Calculated properties

Q: What does B3LYP-D4/C-PCM give for the first transition state in the aqueous oxidation of the Si-Ge bond of Si(GeH3)3-GeH3 (a cluster model of SiGe) by H2O2 with NH3 (3 further explicit waters, etchant at 1 mol/L, its parts already together, multistep oxidation; at this point: Si-O forms)?
A: The Si(central)–Ge(leaving) bond length is 2.394 Å, the imaginary frequency magnitude is 73 cm^-1, the Si···O distance for the bond being formed is 2.238 Å and the angle between the forming bond and the leaving-group bond is 85 degrees.

Task: estimate the rev-vdW-DF2 result for SiH3SiH2 on Co/Si-terminated CoSi(100) + 1.3 iPr-amd/nm² precoverage (1.56 nm² cell, iPr-amd: N,N'-diisopropylacetamidinate) (remark: this method missed its lab check on clean surfaces).
Answer: formation energy ΔEf with respect to gaseous SiH4 and H2 -2.54 eV

Q: What does TASK on r²SCAN geometries give for P63mc GaN containing 1.2×10²¹ cm⁻³ of Zr_Ga substitutional defects (2.78% of Ga sites) (periodically repeated neutral dopants, lattice constants fixed at the undoped r2SCAN values, no SOC) (remark: not checked against measurements)?
A: The mean position of the second-lowest Zr d resonance in the conduction band with respect to the valence band top is 5.31 eV, the lower edge of the second-lowest Zr d resonance in the conduction band relative to the valence band maximum is 5.04 eV, the top of the second-lowest Zr d-derived conduction-band level, measured from the valence band maximum is 5.64 eV, the filling fraction of the second-lowest-lying Zr d state in the conduction band is 0.0 % and the localisation on Zr of the next-to-lowest Zr d level in the conduction band is 37 %.

Q: What does HSE06-D3(BJ)//r²SCAN+rVV10 give for the reaction O-H* + Si(NMe2)4 → O-Si(NMe2)3* + HNMe2 (first ligand exchange) on (101) face of α-cristobalite (SiO2) bearing 4.9 single silanols (≡Si–OH) per square nanometre (periodic cell with a 1.63 nm² cross section)?
A: The computed initial band gap Eg of the thin slab with its surface states is 7.75 eV, the vacuum-referenced highest occupied level of the unreacted slab is -9.20 eV, the vacuum-referenced LUMO level of the slab prior to the reaction is -1.44 eV, the computed band gap Eg of the thin slab with surface states at the transition-state geometry is 4.92 eV, the computed HOMO–LUMO gap of the thin slab after reaction (including surface states, any gaseous by-product removed) is 4.98 eV and the E_HOMO (slab, vs. vacuum, after reaction, any gas product removed) is -5.76 eV.

Q: What does RPBE//rev-vdW-DF2 give for Al(CH3)Cp adsorbed on Al/Ru-terminated RuAl(110) (remark: the same calculation in rev-vdW-DF2 missed its lab check; an adsorbate's ring lies on the surface, and has nearly left its metal; some starts fell apart, so it may be short-lived)?
A: The formation energy w.r.t. Al(s) + CH4(g) + H2(g) is 5.87 eV.

Task: estimate the PBEsol with a finer k-mesh on r²SCAN+rVV10 geometries result for a short-circuited metal-insulator-metal stack (metal: Mo(110), insulator: wurtzite Al0.67Sc0.33N(0001)) (8 cation planes thick, ordered alloy with zigzag chains of the rarer cation, bcc Mo strained to fit the film, single domain, with Y in place of all the outermost cations at its top interface, polarized toward the top interface) (remark: the same calculation in HSE06 missed its lab check; an interface reacted).
Answer: electron SBH at the interface on the tail side of the polarization vector 0.80 eV, n-type SBH (polarization into the interface) 1.39 eV, Schottky barrier for holes ΦBp (P away from the contact) 2.08 eV and hole injection barrier at the electrode to which the polarization points 1.49 eV

Q: What does transition-state theory on r²SCAN+rVV10 give for the reaction La-O + NH3 → La-NH2 + H-O of one molecule with one La-O bond in amorphous La2Si2O7 (at one 2.43 Å bond picked as typical, with the attacked La bonded to 8 O, and the leaving O to 1 Si and 2 La at angles of 108° and 157° to the bond) (remark: not checked against measurements; a learned potential made the glass; other bonds change too; the search is unsure in glasses with a metal; a higher saddle may lie on the way; no tunnelling or back reaction)?
A: The decadic logarithm of the rate coefficient in s⁻¹ for a molecule in the site neighbouring the bond at 400 °C is 10.7 and the decadic logarithm of the rate coefficient in s⁻¹ for a molecule in the site neighbouring the bond at 900 °C is 11.8.

Q: What does ωB97M-V/SMD//B3LYP-D4 with no outer waters give for the aqueous equilibrium [CrO2(OH)2] + C2H2O4 ⇌ [CrO2(C2O4)(H2O)] + H2O (ligand, in any protonation state: oxalate) (remark: not checked against measurements, and ωB97M-V/SMD's mean absolute error on binding constants is 9.3 log units)?
A: The decimal logarithm of the equilibrium constant K at 25 °C is -4.8 and the standard Gibbs energy of reaction (ΔrG°) at 25 °C is 27.5 kJ mol⁻¹.

Q: What does r²SCAN with HSE06 band edges give for Ag on Nb's site in B-Nb2O5 in C2/c (remark: less sure for a partly filled d or f shell; the host's gap is unsure)?
A: The ε(+5/+3) − Ev is 1.18 eV, the Ec − ε(+5/+3) is 2.88 eV, the ε(+3/−1) − Ev is 1.47 eV, the Ec − ε(+3/−1) is 2.59 eV, the ε(−1/−2) − Ev is 1.53 eV and the Ec − ε(−1/−2) is 2.53 eV.

Q: What does r²SCAN-D4//ωB97X-D3(BJ) give for the protonolysis reaction Ti(CH3)Cl3(g) + HCOOH(g) → Ti(HCOO)Cl3(g) + CH4(g) (remark: the same calculation in ωB97M-V missed its lab check on transition metals' reaction enthalpies)?
A: The enthalpy of reaction at 298 K is -148.9 kJ mol⁻¹.

Task: estimate the r²SCAN+rVV10 result for the band of the antisymmetric C-H stretch of CH3 bonded to C (one mode per cell) at the reacting site before the step Et* + H* → C2H6 (earlier: C2H6 dissociates at a bond to H) on bare Mo(110) (1.1 nm² cell) (remark: such values missed their lab check in r2SCAN+rVV10).
Answer: harmonic frequency ω 3114 cm^-1, Morse-corrected vibrational frequency 2983 cm^-1 and harmonic frequency with H replaced by D 2312 cm^-1

Task: estimate the DD-PBE0 on HSE06 geometries result for Cr on Ga's site in zinc-blende GaP in F-43m (charge -2, spin 5/2, about Td symmetry, nucleus: Ga with 4 P at 2.36 to 2.37 Å, 5.44 Å from the atom with the most spin, mean of 6 alike).
Answer: spin-up minus spin-down electron count in the atom's Voronoi cell 0.001 electrons